First-principles data

1. underdense amorphous InGaZnO4 of density 5.24 g/cm³, O atom (bonded to 2 In and 2 Zn; 3.39 Å from the defect) at interstitial H (charge +1; as a hydroxyl; nearest metals Ga at 2.5 Å, Ga at 2.6 Å, Zn at 2.6 Å, In at 2.7 Å and Ga at 2.9 Å): r²SCAN (remark: such values missed their lab check; a learned potential made the glass) quadrupole coupling C_Q of ¹⁷O -1.46 MHz, field-gradient asymmetry η 0.73
2. gas-phase dissociative electron attachment e⁻ + GeCl3(OSiMe3) → GeCl3 + OSiMe3⁻: ωB97M-V//ωB97X-D3(BJ) (remark: not checked against measurements) thermochemical threshold energy at 0 K 1.50 eV
3. Pb2ZrTiO6 (R3m, No. 160), N in an interstitial position, using elemental reference phases for the atomic chemical potentials: r2SCAN with HSE06 band edges (remark: a lower state may be missing; not checked against measurements) formation energy with Fermi level in mid gap 3.52 eV, most stable charge with Fermi level in mid gap -1 e
4. the reaction AlCpI* → Al(Cp)* + I* on Al-terminated Al3Ta(110): rev-vdW-DF2 (remark: this method missed its lab check) activation barrier from the adsorbed reactant 0.27 eV
5. HfO2/SiO2 on Si(001) (model 2), O atom (bonded to 2 Si at 1.62 to 1.64 Å with an angle of 142°; 0.2 Å into the amorphous HfO2 from the SiO2/HfO2 interface nearest the channel's lower face) in a stack: PBEsol ΔSCF on HSE06 geometries (remark: atoms' shifts narrowly missed their lab check; one small model of the interface; includes this model's interface dipole) core-level O 1s binding-energy shift (relative to the mean line inside the amorphous SiO2 on the channel's upper face) -0.35 eV, initial-state part of the O 1s shift (relative to the mean line inside the amorphous SiO2 on the channel's upper face) -0.35 eV, final-state (screening) part of the O 1s shift (relative to the mean line inside the amorphous SiO2 on the channel's upper face) 0.00 eV
6. one aluminum atom on a suspended hexagonal BN single layer with one boron monovacancy: RPBE on r2SCAN+rVV10 geometries (remark: not checked against measurements; leaving the opening costs more) barrier to pass through the sheet from where it lands 0.55 eV
7. Cu (Fm-3m, No. 225), interstitial-interstitial H–N complex, 108-site cell, pair separation 4.38 Å, no common host neighbours, H with 6 and N with 6 Cu neighbours: RPBE on rescaled r2SCAN geometries (remark: not checked against measurements) binding energy (positive if they attract) 0.006 eV
8. the reaction MoOCl* → MoCl* + O* on Si-terminated tetragonal MoSi2(112): rev-vdW-DF2 (remark: this method puts whole depositions too far uphill) reaction energy (each species adsorbed separately) -0.06 eV
9. hydroxyl-terminated monoclinic HfO2(-111) with 2.3 terminal and 2.3 bridged OH per nm², band of the O-H stretch of hydrogen-bonded OH bonded to two Hf (the 3rd highest in wavenumber of 3 such; one mode per cell) at the reacting site after the step (O)2HfCl2* + H2O → (O)2HfCl(OH)* + HCl (earlier: HfCl4 binds at O-H and loses Cl as HCl, then the grafted group loses Cl as HCl to another O-H), A_cell = 1.3 nm²: GGA-PBEsol (remark: not checked against measurements; the product may have lower forms) infrared intensity (per cell, field normal to the surface) 41 km/mol
10. reaction SiCl2N(CH3)2* → N(CH3)2* + SiCl2* on Ni-terminated δ-Ni2Si(100) (axes b < a < c): rev-vdW-DF2 N-Si distance in the transition state (breaking bond) 3.15 Å, magnitude of the transition state's imaginary frequency (rigid slab) 157 cm-1, net Bader charge on the adsorbate in the transition state -0.14 e, zero-point correction to the forward barrier -0.13 eV
11. amorphous phase of In-Ga-Zn-O with 1:2:1 cation stoichiometry, O atom (bonded to 2 In and 1 Ga; 3.37 Å from the defect) at an O vacancy (charge +2; the missing O was bonded to 1 In and 2 Ga; nearest metals In at 1.8 Å, Ga at 1.9 Å, Ga at 2.2 Å, Ga at 3.5 Å and Zn at 3.7 Å): r²SCAN (remark: not checked against measurements; a learned potential made the glass; includes a lasting rearrangement of the glass; without the cell's charged background, about 0.2 eV higher per unit of positive charge; with the core hole its sign may differ) initial-state O 1s binding-energy shift (relative to its element's mean in the defect-free film) -0.70 eV, initial-state O 1s binding-energy shift (relative to the same atom without the defect) -0.05 eV
12. Ta at the Σ3 (110) twist grain boundary in bcc Mo, 1.19 solute atoms per nm²: GGA-PBEsol (remark: the same calculation in r2SCAN missed its lab check; the solute's site lies off the boundary plane) segregation energy from its most stable site in bulk Mo (negative if bound) (most stable site) 0.06 eV
13. W (Im-3m, No. 229), [001] step on the (110) surface, one atomic layer in height, derived from (210) without reconstruction, steps separated by terraces of width 6.7 Å: r2SCAN+rVV10 on rescaled PBEsol geometries (remark: this method missed its lab check) step formation energy per period 1027 meV, step formation energy per length 324.2 meV/Å
14. Ti at the symmetric tilt GB in hcp Ru with boundary plane (20-21) and tilt axis [1-210], 1.39 solutes per nm² of boundary: RPBE (remark: the same calculation in r2SCAN missed its lab check) segregation energy from its most stable site in bulk Ru (negative if bound) (most stable site) -0.48 eV
15. gas-phase ion-pair formation e⁻ + WMe → W⁺ + CH3⁻ + e⁻: CCSD(T)//ωB97X-D3(BJ) (remark: not checked against measurements) thermochemical threshold energy at 0 K 10.18 eV
16. α-quartz SiO2 (P3221), interstitial O next to interstitial O, charge 0, spin 1, about C1 symmetry, nucleus: O with 2 Si at 1.61 to 1.62 Å, 2.41 Å from the atom with the most spin: HSE06 isotropic ¹⁷O hyperfine coupling a -3.13 MHz, axial ¹⁷O hyperfine coupling b (A∥ = a + 2b) -1.26 MHz, quadrupole coupling eQVzz/h of ¹⁷O -6.02 MHz, field-gradient asymmetry η 0.14, net spin on the atom (in its Voronoi cell) 0.013 electrons, net s spin on the atom (in its PAW sphere) 0.001 electrons
17. Si(100)-(2×1), with one F on each dimer atom, etch step (*Si)SiF3 + H2O(g) → *SiH + SiF3(OH)(g) (H2O breaking the last Si-Si back bond; once the site has reacted with 2 F2), 1.18 nm² cell: r2SCAN+rVV10 (remark: not checked against measurements) adsorption energy before reaction (negative if bound) -0.42 eV
18. F/TiN(111) (1 ML, adsorbed at the next-layer N sites), tricarbonyl(trimethylenemethane)ruthenium adsorbed, slab cell with a surface area of 0.93 nm²: r2SCAN+rVV10 (remark: not checked against measurements) molecular adsorption energy (negative if bound) -0.44 eV
19. a-Ta2O5 with a surface OH coverage of 4.7 per nm², reaction O-H* + Hf(NMe2)4 → O-Hf(NMe2)3* + HNMe2 (Hf(NMe2)4 = tetrakis(dimethylamido)hafnium) at a full inhibitor layer of bis(dimethylamino)dimethylsilane (bound by SiMe2(NMe2)2 + H* → SiC4H12N* + C2H7N; 3.1 per nm²), less one molecule per cell,, A = 1.27 nm², P = 10 Pa: transition-state theory on r2SCAN+rVV10 (remark: not checked against measurements; from a constrained structure, not a true saddle; one patch of a glass that a learned potential made; the slab has a lower form; with estimated vibrations) Arrhenius activation energy of the reaction from the adsorbed state (250 °C) 0.37 eV, log10 of the prefactor of the reaction from the adsorbed state in s⁻¹ (250 °C) 8.5, log10 of the rate constant of the reaction from the adsorbed state in s⁻¹ (250 °C) 4.9, log10 of the reverse rate constant in s⁻¹ (250 °C) 4.8, log10 of the reaction probability per collision (250 °C) -6.1
20. one Cr atom on unsupported 1T-PtSe2 monolayer with one missing Pt atom, at its adsorption site for approach from above, sheet supercell of 47 atoms: HSE06+rVV10 on r2SCAN+rVV10 geometries highest filled level relative to the vacuum (on the atom's side) -6.03 eV, lowest empty level relative to the vacuum (on the atom's side) -5.72 eV
21. a-Si3N4 surface bearing 4.3 NH2 groups and 4.3 NH groups per nm², reaction N-H* + Ru(PhEt)(Et-chd) → N-Ru(PhEt)(Et-chd·H)* (Ru(PhEt)(Et-chd) = (1-ethyl-1,4-cyclohexadiene)(ethylbenzene)ruthenium), slab cell with a surface area of 1.16 nm²: rev-vdW-DF2//r2SCAN+rVV10 (remark: r2SCAN+rVV10 missed its lab check on barriers; a lower path may exist; crowded by its periodic images; its edge-sharing tetrahedra may be unusually reactive; one patch of a glass that a learned potential made; the slab has a lower form) activation barrier (from the adsorbed state) 1.70 eV
22. hexagonal GaN, O-on-N substitution adjacent to a missing Ga atom, charge 0, spin 1, about Cs symmetry, nucleus: Ga with 4 N at 1.88 to 1.99 Å, 4.68 Å from the atom with the most spin: PBEsol on HSE06 geometries (remark: the ground state is unsure; the isotropic part lacks core polarization) isotropic ⁶⁹Ga hyperfine coupling a -17.3 MHz, axial ⁶⁹Ga hyperfine coupling b (A∥ = a + 2b) 1.25 MHz
23. the aqueous cleavage of the Si-N bond of Si(OH)3-NHSi(CH3)3 (a cluster model of SiCN) by F⁻, 3 further explicit waters, etchant at 1 mol/L, associative path: ωB97M-V/SMD//B3LYP-D4 (remark: this method missed its lab check; the change with temperature is unreliable; ωB97M-V's Si-N barriers are far below those from measured etch rates) Gibbs energy barrier at 80 °C (largest rise from the reactants or any minimum reached first) 82.0 kJ/mol, log10 of the Eyring rate per bond in s⁻¹ (80 °C, 1 mol/L of etchant) 0.7
24. hcp Ru(0001) / 7.2 N atoms per nm² / CsCl-type RuAl(110) junction, ordered bottom → top, 15:8 lateral supercell, strained ≤2%, close-packed directions in parallel: r²SCAN (remark: this method missed its lab check; an idealized interface; it has moments that may be an artifact; a lower structure may exist) work of separation (at the weakest cut) 3.15 J/m²
25. gaseous Ir(C2H4)2⁺, singlet, cation of: bis(ethylene)iridium: ωB97M-V//ωB97X-D3(BJ) (remark: a ground state's spin is unsure; the ion may have a lower form) electronic energy of the triplet relative to the singlet 0.07 eV
26. wurtzite AlN (P63mc), C on N's site, charge +1, spin 1, about C1 symmetry, nucleus: Al with 3 N at 1.86 to 1.89 Å and 1 C at 1.97 Å, 1.97 Å from the atom with the most spin: r2SCAN on HSE06 geometries net spin on the atom (in its Voronoi cell) 0.002 electrons
27. H-transfer step from adsorbed CH3CH2CH2CH to the Ir(211) surface, CH3CH2CH2CH* → CH3CH2CH2C* + H*: r2SCAN+rVV10//rev-vdW-DF2 (remark: the same calculation in rev-vdW-DF2 missed its lab check) activation barrier from the adsorbed reactant 0.25 eV
28. one Co atom on free-standing monolayer GaSe with one Se vacancy in the upper face: HSE06+rVV10 on r2SCAN+rVV10 geometries (remark: the same calculation in r2SCAN+rVV10 missed its lab check) binding energy (at its deepest site, against the free atom, positive if bound) 3.90 eV, energy relative to the free atom (at the transition state for passing through) -1.36 eV, energy relative to an adatom on the pristine sheet (at its deepest site) -2.88 eV, energy relative to an adatom on the pristine sheet (at the transition state for passing through) -0.33 eV
29. gaseous InCl2(OPh), name: dichloro(phenoxo)indium: ωB97M-V//ωB97X-D3(BJ) In 5s share of the extra electron's orbital in the relaxed anion 39 %, Cl 3p share of the extra electron's orbital in the relaxed anion 21 %, In 5p share of the extra electron's orbital in the relaxed anion 20 %, O 2p share of the extra electron's orbital in the relaxed anion 8 %, share of the extra electron's orbital in the relaxed anion that lies outside the free atoms' occupied shells 6 %, root-mean-square radius of the extra electron's orbital in the relaxed anion 2.2 Å
30. the gas-phase dissociative electron attachment e⁻ + CH3CF2 → CH2=CF2 + H⁻, parent molecule: 1,1-difluoroethyl radical: PBE0-D3(BJ)//ωB97X-D3(BJ) (remark: not checked against measurements) thermochemical threshold energy at 0 K 1.18 eV
31. amorphous phase of In-Ga-Zn-O with 4:1:1 cation stoichiometry, O atom (bonded to 2 In and 1 Ga; 3.51 Å from the defect) at an O vacancy (charge 0; the missing O was bonded to 2 In and 1 Ga; nearest metals In at 1.6 Å, In at 1.8 Å, Ga at 2.8 Å, In at 3.2 Å and In at 3.9 Å): LAK on r2SCAN geometries (remark: such values missed their lab check; a learned potential made the glass; includes a lasting rearrangement of the glass) quadrupole coupling C_Q of ¹⁷O 4.10 MHz
32. perovskite-phase BaTiO3 with Ti and O vacancies (1 and 2, respectively, per 8 formula units), most stable configuration found, fully relaxed cell, monoclinic Cm, pseudocubic a ≤ b ≤ c, monodomain, constant strain, T = 0 K: r2SCAN+rVV10 with PBEsol's Born charges and ε∞ (remark: this method missed its lab check; seems to include a switch that may be irreversible; the cell is polar, so this may be a frozen ferroelectric's response) permittivity between fields of ±1 MV/cm (along b) 148, polarization induced by 1 MV/cm (along b, in the stiffer sense) 11.51 μC/cm², energy density stored at 1 MV/cm (along b, in the stiffer sense) 6.61 J/cm³, polarization induced by 1 MV/cm (along b, in the softer sense) 14.60 μC/cm², energy density stored at 1 MV/cm (along b, in the softer sense) 4.48 J/cm³